First-principles data

triclinic C₁₇H₁₁LaO₁₁ in #2 was studied in r2SCAN+rVV10, where its second-order elastic constant C24 equals -5.8 GPa, its second-order elastic constant C25 equals -3.6 GPa, its second-order elastic constant C26 equals 3.9 GPa, its second-order elastic constant C34 equals -14.1 GPa, its second-order elastic constant C35 equals 1.1 GPa and its second-order elastic constant C36 equals -0.8 GPa.

Within r2SCAN+rVV10, monoclinic Ba₃SrLa₂Te₆ in #12 is found to have a second-order elastic constant C44 of 36.4 GPa, a second-order elastic constant C55 of 36.3 GPa, a second-order elastic constant C66 of 24.4 GPa, a second-order elastic constant C15 of -16.3 GPa, a second-order elastic constant C25 of 16.3 GPa and a second-order elastic constant C35 of 0.0 GPa.

Within r2SCAN+rVV10, monoclinic C₈H₁₀Cu₂F₄N₄O₂ in #14 is found to have a second-order elastic constant C44 of 13.2 GPa, a second-order elastic constant C55 of 16.4 GPa, a second-order elastic constant C66 of 6.4 GPa, a second-order elastic constant C15 of -0.8 GPa, a second-order elastic constant C25 of -5.2 GPa and a second-order elastic constant C35 of 2.2 GPa.

monoclinic La₂Y₃N₄ in #12 was studied in r²SCAN, where its second-order elastic constant C11 equals 211 GPa, its second-order elastic constant C12 equals 50.8 GPa, its second-order elastic constant C13 equals 51.3 GPa, its second-order elastic constant C22 equals 229 GPa, its second-order elastic constant C23 equals 47.3 GPa and its second-order elastic constant C33 equals 161 GPa.

Within r2SCAN+rVV10, Na4Ge2Se5 in P-1 is found to have a second-order elastic constant C11 of 47.9 GPa, a second-order elastic constant C12 of 14.9 GPa, a second-order elastic constant C13 of 13.9 GPa, a second-order elastic constant C22 of 51.7 GPa, a second-order elastic constant C23 of 16.4 GPa and a second-order elastic constant C33 of 56.4 GPa.

Within r2SCAN+U+rVV10, monoclinic Co(AsF₃)₂(AsF₆)₂ in #14 is found to have a second-order elastic constant C46 of -0.1 GPa.

Within r²SCAN, MgAl2B28 in Cm is found to have a second-order elastic constant C11 of 528 GPa, a second-order elastic constant C12 of 37.5 GPa, a second-order elastic constant C13 of 59.6 GPa, a second-order elastic constant C22 of 451 GPa, a second-order elastic constant C23 of 19.3 GPa and a second-order elastic constant C33 of 495 GPa.

monoclinic Fe₃NiP₄ in #6 was studied in r²SCAN, where its second-order elastic constant C44 equals 133 GPa, its second-order elastic constant C55 equals 139 GPa, its second-order elastic constant C66 equals 137 GPa, its second-order elastic constant C15 equals -2.7 GPa, its second-order elastic constant C25 equals -4.1 GPa and its second-order elastic constant C35 equals -0.9 GPa.

Within r²SCAN, tetragonal Gd₅In₃O in #140 is found to have a second-order elastic constant C11 of 103 GPa, a second-order elastic constant C12 of 30.4 GPa, a second-order elastic constant C13 of 46.8 GPa, a second-order elastic constant C33 of 77.6 GPa, a second-order elastic constant C44 of 42.8 GPa and a second-order elastic constant C66 of 35.1 GPa.

Within r²SCAN, orthorhombic Hf₂Rh₃Pd₃ in #47 is found to have a second-order elastic constant C11 of 309 GPa, a second-order elastic constant C12 of 162 GPa, a second-order elastic constant C13 of 173 GPa, a second-order elastic constant C22 of 307 GPa, a second-order elastic constant C23 of 163 GPa and a second-order elastic constant C33 of 304 GPa.

Within r²SCAN, orthorhombic Sr₂Rh₂Al in #71 is found to have a second-order elastic constant C11 of 117 GPa, a second-order elastic constant C12 of 46.4 GPa, a second-order elastic constant C13 of 42.5 GPa, a second-order elastic constant C22 of 78.8 GPa, a second-order elastic constant C23 of 34.7 GPa and a second-order elastic constant C33 of 101 GPa.

Ga-1212 Sr₂EuCu₂GaO₇ was studied in r²SCAN, where its second-order elastic constant C44 equals 67.1 GPa, its second-order elastic constant C55 equals 51.4 GPa and its second-order elastic constant C66 equals 55.2 GPa.

rhombohedral Zr₃TiS₈ in #166 was studied in r2SCAN+rVV10, where its second-order elastic constant C11 equals 141 GPa, its second-order elastic constant C12 equals 29.0 GPa, its second-order elastic constant C13 equals 10.0 GPa, its second-order elastic constant C33 equals 33.6 GPa, its second-order elastic constant C44 equals 3.9 GPa and its second-order elastic constant C14 equals 1.1 GPa.

WCo2Rh in Cmcm was studied in r²SCAN, where its second-order elastic constant C44 equals 110 GPa, its second-order elastic constant C55 equals 117 GPa and its second-order elastic constant C66 equals 143 GPa.

rhombohedral GdAl₃ in #166 was studied in r²SCAN, where its second-order elastic constant C11 equals 122 GPa, its second-order elastic constant C12 equals 28.9 GPa, its second-order elastic constant C13 equals 52.0 GPa, its second-order elastic constant C33 equals 163 GPa, its second-order elastic constant C44 equals 73.9 GPa and its second-order elastic constant C14 equals -2.3 GPa.

tetragonal ZrTiGe in #139 was studied in r²SCAN, where its second-order elastic constant C11 equals 188 GPa, its second-order elastic constant C12 equals 125 GPa, its second-order elastic constant C13 equals 68.9 GPa, its second-order elastic constant C33 equals 291 GPa, its second-order elastic constant C44 equals 84.6 GPa and its second-order elastic constant C66 equals 132 GPa.

Within r2SCAN+rVV10, triclinic BOS in #1 is found to have a second-order elastic constant C24 of -2.3 GPa, a second-order elastic constant C25 of 0.6 GPa, a second-order elastic constant C26 of 1.0 GPa, a second-order elastic constant C34 of -8.0 GPa, a second-order elastic constant C35 of 0.1 GPa and a second-order elastic constant C36 of 0.4 GPa.

Within r²SCAN, rhombohedral Zr₃O in #155 is found to have a second-order elastic constant C11 of 218 GPa, a second-order elastic constant C12 of 112 GPa, a second-order elastic constant C13 of 90.5 GPa, a second-order elastic constant C33 of 242 GPa, a second-order elastic constant C44 of 81.1 GPa and a second-order elastic constant C14 of -10.1 GPa.

BAM (MgAlB₁₄) was studied in r²SCAN, where its second-order elastic constant C44 equals 156 GPa, its second-order elastic constant C55 equals 242 GPa and its second-order elastic constant C66 equals 183 GPa.

Within r²SCAN, Ni5Ge in C2/m is found to have a second-order elastic constant C11 of 317 GPa, a second-order elastic constant C12 of 179 GPa, a second-order elastic constant C13 of 136 GPa, a second-order elastic constant C22 of 285 GPa, a second-order elastic constant C23 of 165 GPa and a second-order elastic constant C33 of 337 GPa.

Within r2SCAN+rVV10, tetragonal CoVSe₂ in #115 is found to have a second-order elastic constant C11 of 100 GPa, a second-order elastic constant C12 of 24.4 GPa, a second-order elastic constant C13 of 13.2 GPa, a second-order elastic constant C33 of 33.4 GPa, a second-order elastic constant C44 of 12.8 GPa and a second-order elastic constant C66 of 38.7 GPa.

Nb5Sb4 in I4/m was studied in r²SCAN, where its second-order elastic constant C16 equals 3.7 GPa.

Within r2SCAN+rVV10, monoclinic Rb₂NpSe₃ in #12 is found to have a second-order elastic constant C46 of 8.4 GPa.

FeIr3 in Imm2 was studied in r²SCAN, where its second-order elastic constant C11 equals 578 GPa, its second-order elastic constant C12 equals 174 GPa, its second-order elastic constant C13 equals 193 GPa, its second-order elastic constant C22 equals 561 GPa, its second-order elastic constant C23 equals 196 GPa and its second-order elastic constant C33 equals 538 GPa.

orthorhombic Sr₂Nb₂O₇ in #36 was studied in r²SCAN, where its second-order elastic constant C11 equals 302 GPa, its second-order elastic constant C12 equals 58.8 GPa, its second-order elastic constant C13 equals 121 GPa, its second-order elastic constant C22 equals 130 GPa, its second-order elastic constant C23 equals 49.4 GPa and its second-order elastic constant C33 equals 189 GPa.

Within r²SCAN, trigonal PdGeTeO₆ in #163 is found to have a second-order elastic constant C11 of 330 GPa, a second-order elastic constant C12 of 152 GPa, a second-order elastic constant C13 of 83.8 GPa, a second-order elastic constant C33 of 170 GPa, a second-order elastic constant C44 of 61.8 GPa and a second-order elastic constant C15 of 12.5 GPa.

tetragonal YCr₄C₄ in #87 was studied in r²SCAN, where its second-order elastic constant C11 equals 330 GPa, its second-order elastic constant C12 equals 115 GPa, its second-order elastic constant C13 equals 149 GPa, its second-order elastic constant C33 equals 307 GPa, its second-order elastic constant C44 equals 134 GPa and its second-order elastic constant C66 equals 99.4 GPa.

NbAl5 in P6322 was studied in r²SCAN, where its second-order elastic constant C11 equals 165 GPa, its second-order elastic constant C12 equals 94.8 GPa, its second-order elastic constant C13 equals 82.3 GPa, its second-order elastic constant C33 equals 218 GPa and its second-order elastic constant C44 equals 75.7 GPa.

monoclinic C₈H₁₂CdN₆O₄S₂ in #14 was studied in r2SCAN+rVV10, where its second-order elastic constant C46 equals 1.4 GPa.

Within r²SCAN, monoclinic Ti₂Pt₂GeSi in #6 is found to have a second-order elastic constant C11 of 299 GPa, a second-order elastic constant C12 of 111 GPa, a second-order elastic constant C13 of 110 GPa, a second-order elastic constant C22 of 283 GPa, a second-order elastic constant C23 of 126 GPa and a second-order elastic constant C33 of 283 GPa.

Within r²SCAN, monoclinic ZnMnGa₄S₈ in #5 is found to have a second-order elastic constant C46 of 0.0 GPa.

trigonal HfV₈W₃ in #156 was studied in r²SCAN, where its second-order elastic constant C11 equals 343 GPa, its second-order elastic constant C12 equals 161 GPa, its second-order elastic constant C13 equals 175 GPa, its second-order elastic constant C33 equals 298 GPa, its second-order elastic constant C44 equals 85.0 GPa and its second-order elastic constant C14 equals 2.4 GPa.